Simulation summary

Si2GeC [P-4m2] | LDA (remark: doubtful: the cell and its end members may not have kept one structure) | alloy formation enthalpy from the F-43m parent compounds SiGe and SiC 419.1 meV/atom